Calculated properties

In the lab, BaTiO3 (P4mm) shows an electron affinity of 3.82 eV. We ran HSE06 hybrid DFT on a (100)-oriented surface of tetragonal perovskite barium titanate (BaO termination above TiO$_{2}$, from the bulk band edges) and found that its electron affinity is 0.2 eV.
We ran r2SCAN meta-GGA on the (100) surface of CaIn2O4 (space group Fd-3m) (ending in half a plane of Ca over 2 O, from the bulk band edges) and found that its electron affinity is 3.3 eV.
When SnTe (cubic, Fm-3m) is measured, the electron affinity is 4.5 eV (298 K). When a (101)-oriented surface of tin telluride (SnTe) (space group Pnma, No. 62) (Sn termination above Sn, from the bulk band edges) is calculated with HSE06 hybrid DFT, the electron affinity is 4.0 eV.
When a (100)-oriented surface of Ag$_{2}$GeSTe$_{2}$ (space group Cmc2$_{1}$, No. 36) (Te termination above Ag, from the bulk band edges) is calculated with r²SCAN+rVV10, the electron affinity is 4.8 eV.
We ran HSE06 hybrid DFT on the (010) surface of CuInTeS (space group Cc) (ending in InTe over S, from the bulk band edges) and found that its electron affinity is 4.3 eV.
When a (100)-oriented surface of Ba$_{3}$Cu$_{3}$O$_{12}$Sc$_{4}$ (space group I4/mcm, No. 140) (2 O termination above Ba, from the bulk band edges) is calculated with r2SCAN meta-GGA, the electron affinity is 3.6 eV.
We ran HSE06 hybrid DFT on a (001)-oriented surface of AsLa$_{3}$O$_{3}$ (space group C2/m, No. 12) (O termination above La, from the bulk band edges) and found that its electron affinity is 0.9 eV.
When the (11-1) surface of GdTaO4 (space group P2/c) (ending in O over 2 O, from the bulk band edges) is calculated with r2SCAN meta-GGA, the electron affinity is 2.9 eV.
When a (010)-oriented surface of NaHSO$_{4}$·H$_{2}$O (space group Cc, No. 9) (O (out of HO) termination above H (out of HO) and H, from the bulk band edges) is calculated with r2SCAN meta-GGA, the electron affinity is 1.6 eV.
When a (11-1)-oriented surface of ordered Mg$_{0.75}$Zn$_{0.25}$O (space group Cm, No. 8) (MgZnO$_{2}$ termination above Mg$_{2}$O$_{2}$, from the bulk band edges) is calculated with r2SCAN meta-GGA, the electron affinity is 3.0 eV.
We ran r2SCAN meta-GGA on a (001)-oriented surface of double perovskite BiNdO$_{6}$Sr$_{2}$ (2 O termination above NdBi, from the bulk band edges) (remark: 4f levels left out) and found that its electron affinity is 3.1 eV.
When the (20-1) surface of RbSb2 (space group C2/m) (ending in Sb over Sb and Rb, from the bulk band edges) is calculated with HSE06 hybrid DFT, the electron affinity is 3.9 eV.
We ran r2SCAN meta-GGA on a (310)-oriented surface of germanium nitride (Ge$_{3}$N$_{4}$) (space group I-43d, No. 220) (Ge termination above 2 Ge, from the bulk band edges) and found that its electron affinity is 3.4 eV.
When a (110)-oriented surface of ordered Ba$_{0.5}$Ca$_{0.5}$Ga$_{2}$O$_{4}$ (space group Imm2, No. 44) (half a plane of Ba termination above GaO, from the bulk band edges) is calculated with r2SCAN meta-GGA, the electron affinity is 2.8 eV.
We ran HSE06 hybrid DFT on a (11-23)-oriented surface of β-lanthanum scandium borate (O termination above half a plane of O, La, half a plane of B, half a plane of O, half a plane of O, BO, half a plane of Sc and O, from the bulk band edges) and found that its electron affinity is 1.1 eV.
We ran r²SCAN+U on the (010) surface of Sr2CoRhO5 (space group Cmc21) (ending in half a plane of O over Co, from the bulk band edges) and found that its electron affinity is 3.7 eV.